1. NbFe2B4 (Immm): r2SCAN meta-GGA Fermi-level DOS projected onto Nb 4d orbitals (per eV per Nb atom) 0.36, Fermi-level DOS projected onto Fe 3d orbitals (per eV per Fe atom) 0.79, Fermi-level DOS projected onto B 2p orbitals (per eV per B atom) 0.060
2. Li3Dy2ErSe6 (C2/m): r2SCAN shifted to the HSE06 gap long-wavelength refractive index 2.47, optical permittivity ε_opt 6.09, refractive index at a wavelength of 589 nm 2.63, static electronic birefringence 0.109, refractive-index anisotropy at 589 nm 0.150, lowest photon energy with direct absorption coefficient α_dir ≥ 1 μm⁻¹ 3.54 eV
3. Pr3TiSb5 (P6_3/mcm): r2SCAN+rVV10 density of states at the Fermi level with spin-orbit coupling 0.35 per eV per atom
4. Li2CuF4 (P4_122): r2SCAN+U E_above_hull 3 meV atom⁻¹, crystal density 3.55 g/cm^3
5. Sr3Ir2Sn4 (C2/m): r2SCAN meta-GGA second-order elastic constant C44 26.6 GPa, second-order elastic constant C55 20.5 GPa, second-order elastic constant C66 31.6 GPa, second-order elastic constant C15 3.4 GPa, second-order elastic constant C25 5.3 GPa, second-order elastic constant C35 -10.9 GPa
6. Mg2MoRh3 (P4/mmm): r2SCAN meta-GGA bare Drude plasma energy 5.86 eV, smallest principal Drude plasma energy ħω_p 5.33 eV, energy of the lowest-lying plasmon 12.66 eV, −ε′/ε″ (633 nm) 0.36, solar energy absorption of an opaque layer 35 %, VLT (10 nm film) 20 %
7. Au2RuF8 (P-1): r2SCAN+rVV10 net magnetic moment μ 0.00 μB per atom
8. La2Pd4BiAs3 (P-4m2): r2SCAN meta-GGA Re ε_r at 633 nm wavelength 2.6, ε″(633 nm) 15
9. SrSbO2F (P2_1/m): r2SCAN meta-GGA bulk modulus 37 GPa
10. Na(O2)4 (R-3m): HSE06 hybrid DFT calculated band gap in one spin channel 3.88 eV
11. Y2Fe15Al2 (R-3m): r2SCAN meta-GGA Y magnetic moment -0.38 μB, Al magnetic moment -0.14 μB
12. CuZnIrO4 (Imma): r2SCAN+U Fermi-level DOS projected onto Cu 3d orbitals (per eV per Cu atom) 0.018, Fermi-level DOS projected onto Zn 3d orbitals (per eV per Zn atom) 0.005, Fermi-level DOS projected onto Ir 5d orbitals (per eV per Ir atom) 0.39, Fermi-level DOS projected onto O 2p orbitals (per eV per O atom) 0.054
13. LiVO(PO4) (P-1): r2SCAN+U E_above_hull 11 meV atom⁻¹, crystal density 3.31 g/cm^3
14. In2Ga7 (P-31m): r2SCAN meta-GGA Ga–Ga nearest-neighbor distance 2.63 Å, d_NN(In–Ga) 2.88 Å
15. Ca2Pt5Ga4 (Fmmm): r2SCAN meta-GGA imaginary part of the interband dielectric function at 0.5 eV 80, imaginary part of the interband dielectric function at 0.75 eV 48, imaginary part of the interband dielectric function at 1 eV 33, imaginary part of the interband dielectric function at 1.25 eV 23, imaginary part of the interband dielectric function at 1.5 eV 21, imaginary part of the interband dielectric function at 2 eV 12
16. Y4BiAs2Se (P2/m): r2SCAN+rVV10 L* (CIELAB colour) 63, CIELAB a* 1, colour coordinate b* -2, chroma (C*_ab) 2
17. Hf4GeAs (P4/mcc): r2SCAN meta-GGA density of states at the Fermi level with spin-orbit coupling 0.35 per eV per atom
18. Hf3Co2Ir (Cmmm): r2SCAN meta-GGA N(E_F) 0.47 per eV per atom
19. BaSi(PO4)2 (R-3m): r2SCAN meta-GGA calculated minimum direct band gap 5.34 eV
20. KReOBr4 (C2/m): HSE06 hybrid DFT calculated energy gap 0.00 eV
21. Ni2RhZn4 (I4/mmm): r2SCAN meta-GGA reflectance (λ = 450 nm) 47 %, reflectance (λ = 550 nm) 62 %, reflectance (λ = 633 nm) 65 %, reflectance (λ = 650 nm) 65 %
22. Ra2AlCmO5 (P2_1/m): r2SCAN meta-GGA splitting between the top valence band and the next same-spin band 0.06 eV
23. CsRbSb2O4 (C2): r2SCAN meta-GGA formation energy from the elements -1.63 eV/atom
24. YPSe2S2 (P-1): r2SCAN+rVV10 formation energy from the elements -1.11 eV/atom
25. Co4B3 (Pnma): r2SCAN meta-GGA formation energy from the elements -0.17 eV/atom
26. Hf2Ni2AlSb (I-42d): r2SCAN with spin–orbit coupling r2SCAN gap with SOC 0.59 eV
27. C14H8Mn2N2O10 (P2_1/c): r2SCAN+rVV10 electron effective mass m* 6.00 mₑ
28. Mg4HfIn7 (P-3m1): r2SCAN meta-GGA second-order elastic constant C11 75.2 GPa, second-order elastic constant C12 39.9 GPa, second-order elastic constant C13 45.6 GPa, second-order elastic constant C33 76.0 GPa, second-order elastic constant C44 24.0 GPa, second-order elastic constant C14 -2.8 GPa
29. Sn4AsSe7 (Cm): r2SCAN+rVV10 N(E_F) 0.33 per eV per atom
30. Sc6P5 (C2/m): r2SCAN meta-GGA bulk modulus 86 GPa
31. antiperovskite Sr3PbO (Pm-3m): r2SCAN+rVV10 reflectance (λ = 450 nm) 38 %, reflectance (λ = 550 nm) 35 %, reflectance (λ = 633 nm) 35 %, reflectance (λ = 650 nm) 35 %
32. ordered Ta0.1875Nb0.8125 (Amm2): r2SCAN meta-GGA L* (CIELAB colour) 77, CIELAB a* 2, colour coordinate b* -3, chroma (C*_ab) 4